With r2SCAN, we obtain for AuAsO₄ in I-4, tetragonal a linear pressure coefficient of Eg of 24.9 meV/GPa, a computed V(dE_g/dV) of -1.37 eV, a computed rate of change of the minimum vertical gap with the natural logarithm of volume of -1.97 eV and a bulk modulus of 55.0 GPa. Calculations on Ni₃Hf in P6₃/mmc, hexagonal with r2SCAN yield a dNN(Ni–Ni) of 2.45 Å and a minimum Hf–Ni interatomic distance of 2.62 Å.